DFT results

Formula & System & Theory & Remark & Net spin moment (charge state +1) [μB] & Shortest distance across the vacancy, B-B (charge state +1) [Å] \\
\hline
N monovacancy near the interface of h-BN-capped monolayer WSe$_{2}$ & 1.9 Å into the h-BN from interface 1, at a site bonded to 3 B & HSE06+D3(BJ) & one site in one model & 0.00 & 2.46 \\